Computed values

PET-OMat-S (machine-learned potential) predicts that Ir3Pd in Pm-3m (fixed Ni3Pd cell) has a polycrystalline P-wave velocity of 6.973 km/s, an isotropic aggregate VS of 3.487 km/s and a ΘD (elastic) of 508.7 K. GFN1-xTB (tight binding) predicts that Ag in Fm-3m has a polycrystalline P-wave velocity of 3.876 km/s, an isotropic aggregate VS of 1.526 km/s and a ΘD (elastic) of 193.2 K. In experiments on it, the longitudinal speed of sound is 3650 m/s (298 K), the transverse speed of sound is 1.6 km/s (isotropic) and the Debye temperature is 226 K. GFN1-xTB (tight binding) gives B5NP4 in Cm a polycrystalline P-wave velocity of 11.13 km/s, an isotropic aggregate VS of 6.876 km/s and a ΘD (elastic) of 1027 K. r2SCAN+SOC gives vacancy-ordered double perovskite cesium hexaiodostannate(IV) a polycrystalline P-wave velocity of 1.941 km/s, an isotropic aggregate VS of 1.083 km/s and a ΘD (elastic) of 100.0 K. MACE-MPA-0 (machine-learned potential) gives rock-salt lanthanum mononitride in Fm-3m a polycrystalline P-wave velocity of 5.499 km/s, an isotropic aggregate VS of 3.007 km/s and a ΘD (elastic) of 376.7 K. Experiment gives LaN (Fm-3m) a Debye temperature of 300 K (calorimetric). MACE-MPA-0 (machine-learned potential) gives Ca2RuH6 in Fm-3m a polycrystalline P-wave velocity of 5.709 km/s, an isotropic aggregate VS of 3.488 km/s and a ΘD (elastic) of 523.0 K. optB88-vdW predicts that WZ indium monophosphide has a polycrystalline P-wave velocity of 4.666 km/s, an isotropic aggregate VS of 2.552 km/s and a ΘD (elastic) of 284.7 K. As measured, InP (F-43m) has a longitudinal speed of sound of 4.99 km/s and a transverse speed of sound of 3.1 km/s. As measured, InP (zincblende, F-43m) has a Debye temperature of 321 K (0 K). r²SCAN gives beta-mercury(II) sulfide in F-43m a polycrystalline P-wave velocity of 3.227 km/s, an isotropic aggregate VS of 1.379 km/s and a ΘD (elastic) of 156.0 K. Experimentally, HgS (cinnabar, P3121) has a longitudinal speed of sound of 2.4 km/s and a transverse speed of sound of 1.27 km/s. Experimentally, HgS (phase not stated) has a Debye temperature of 152 K (calorimetric, extrapolated to 0 K). PET-OMat-S (machine-learned potential) gives L12 LaPd3 in Pm-3m a polycrystalline P-wave velocity of 4.078 km/s, an isotropic aggregate VS of 2.118 km/s and a ΘD (elastic) of 264.8 K. PET-OMat-S (machine-learned potential) predicts that MnFeCoSn in F-43m has a polycrystalline P-wave velocity of 5.323 km/s, an isotropic aggregate VS of 2.797 km/s and a ΘD (elastic) of 393.6 K. SevenNet-0 (machine-learned potential) predicts that face-centered cubic elemental ruthenium has a polycrystalline P-wave velocity of 4.914 km/s, an isotropic aggregate VS of 1.049 km/s and a ΘD (elastic) of 148.2 K. In the lab, Ru (P63/mmc) shows a longitudinal speed of sound of 6530 m/s and a Debye temperature of 600 K (0 K). In the lab, Ru (hcp, P63/mmc) shows a transverse speed of sound of 3740 m/s. PET-OMat-S (machine-learned potential) predicts that GeNiSi in F-43m has a polycrystalline P-wave velocity of 5.305 km/s, an isotropic aggregate VS of 2.220 km/s and a ΘD (elastic) of 306.5 K.